Calculated properties

1. polar orthorhombic (Pca21) Hf0.5Zr0.5O2 with Ho on 6.25% of the cation sites and compensating vacancies on 1.56% of the O sites, stress-free, one quasi-random Hf15Zr15Ho2O63 cell: PBEsol (remark: not checked against measurements) arithmetic mean of the Voigt and Reuss bulk moduli 208 GPa, arithmetic mean of the Voigt and Reuss shear moduli 99 GPa
2. polar Pca2₁ phase of HfO₂ with 6.25 cat.% In and 6.25 cat.% Ta, stress-free, one quasi-random Hf28In2Ta2O64 cell: PBEsol (remark: not checked against measurements) arithmetic mean of the Voigt and Reuss bulk moduli 213 GPa, arithmetic mean of the Voigt and Reuss shear moduli 109 GPa
3. monoclinic (P21/c) ZrO₂ with Y on 12.5% and Ge on 6.25% of cation sites and compensating vacancies on 3.12% of O sites, stress-free, one quasi-random Zr26Y4Ge2O62 cell: r2SCAN+rVV10 (remark: not checked against measurements) arithmetic mean of the Voigt and Reuss bulk moduli 188 GPa, arithmetic mean of the Voigt and Reuss shear moduli 79 GPa
4. polar orthorhombic (Pca21) ZrO2 with Y on 6.25% of the cation sites and compensating vacancies on 1.56% of the O sites, with the dopants filling adjacent cation planes in turn, normal to the polar phase's b axis, stress-free, Zr30Y2O63 cell: LDA (remark: not checked against measurements) arithmetic mean of the Voigt and Reuss bulk moduli 217 GPa, arithmetic mean of the Voigt and Reuss shear moduli 101 GPa
5. ferroelectric orthorhombic phase of ZrO₂ with 6.25% Si on cation sites, the dopants filling neighbouring cation layers perpendicular to [010] one after another, stress-free, Zr30Si2O64 cell: r²SCAN (remark: not checked against measurements) arithmetic mean of the Voigt and Reuss bulk moduli 183 GPa, arithmetic mean of the Voigt and Reuss shear moduli 82 GPa
6. polar o-phase (Pca21) HfO₂ containing uncompensated O vacancies at a site concentration of 6.25%, stress-free, Hf32O60 cell: HSE06 (remark: not checked against measurements) arithmetic mean of the Voigt and Reuss bulk moduli 203 GPa, arithmetic mean of the Voigt and Reuss shear moduli 114 GPa
7. polar orthorhombic (Pca21) HfO2 with La on 6.25% of the cation sites, compensating vacancies on 1.56% of the O sites and uncompensated vacancies on 3.12% of the O sites, stress-free, one quasi-random Hf30La2O61 cell: HSE06 (remark: not checked against measurements) arithmetic mean of the Voigt and Reuss bulk moduli 196 GPa, arithmetic mean of the Voigt and Reuss shear moduli 102 GPa
8. Hf₀.₂₅Zr₀.₇₅O₂ (Pca2₁) doped with Ge at 6.25% of the cation sublattice, stress-free, one quasi-random Zr23Hf7Ge2O64 cell: PBEsol (remark: not checked against measurements) arithmetic mean of the Voigt and Reuss bulk moduli 192 GPa, arithmetic mean of the Voigt and Reuss shear moduli 92 GPa
9. polar orthorhombic (Pca21) HfO2 with N on 3.12% of the anion sites and compensating vacancies on 1.56% of the O sites, stress-free, Hf32O61N2 cell: LDA (remark: not checked against measurements) arithmetic mean of the Voigt and Reuss bulk moduli 240 GPa, arithmetic mean of the Voigt and Reuss shear moduli 115 GPa
10. Hf₀.₅Zr₀.₅O₂:Pb (Pca2₁, 6.25% cation-site substitution, 3.12% of O sites vacant for charge balance), stress-free, one quasi-random Hf15Zr15Pb2O62 cell: HSE06 (remark: not checked against measurements) arithmetic mean of the Voigt and Reuss bulk moduli 184 GPa, arithmetic mean of the Voigt and Reuss shear moduli 99 GPa
11. ZrO₂:Lu (Pca2₁, 6.25% cation-site substitution, 1.56% of O sites vacant for charge balance), stress-free, one quasi-random Zr30Lu2O63 cell: r²SCAN (remark: not checked against measurements) arithmetic mean of the Voigt and Reuss bulk moduli 203 GPa, arithmetic mean of the Voigt and Reuss shear moduli 99 GPa
12. HfO₂:Mn (Pca2₁, 6.25% cation-site substitution, 3.12% of O sites vacant for charge balance), stress-free, one quasi-random Hf30Mn2O62 cell: PBEsol (remark: not checked against measurements) arithmetic mean of the Voigt and Reuss bulk moduli 203 GPa, arithmetic mean of the Voigt and Reuss shear moduli 98 GPa
13. P42/nmc tetragonal HfO₂ containing 6.25% lanthanum and 6.25% tantalum on the metal sites, stress-free, one quasi-random Hf28La2Ta2O64 cell: r2SCAN+rVV10 (remark: not checked against measurements; the tetragonal cell is distorted, and is tetragonal only on average) arithmetic mean of the Voigt and Reuss bulk moduli 195 GPa, arithmetic mean of the Voigt and Reuss shear moduli 61 GPa
14. Hf₀.₅Zr₀.₅O₂ (Pca2₁) doped with Ti at 9.38% of the cation sublattice, stress-free, one quasi-random Zr15Hf14Ti3O64 cell: r2SCAN+rVV10 (remark: not checked against measurements) arithmetic mean of the Voigt and Reuss bulk moduli 168 GPa, arithmetic mean of the Voigt and Reuss shear moduli 105 GPa
15. ytterbium-doped tetragonal ZrO₂ (space group P42/nmc) with Yb on 6.25% of its cation sites and compensating vacancies on 1.56% of its O sites, stress-free, one quasi-random Zr30Yb2O63 cell: r2SCAN+rVV10 (remark: not checked against measurements) arithmetic mean of the Voigt and Reuss bulk moduli 195 GPa, arithmetic mean of the Voigt and Reuss shear moduli 79 GPa
16. Hf₀.₅Zr₀.₅O₂:Ca (Pca2₁, 3.12% cation-site substitution, 1.56% of O sites vacant for charge balance), stress-free, one quasi-random Zr16Hf15CaO63 cell: r²SCAN (remark: not checked against measurements) arithmetic mean of the Voigt and Reuss bulk moduli 209 GPa, arithmetic mean of the Voigt and Reuss shear moduli 104 GPa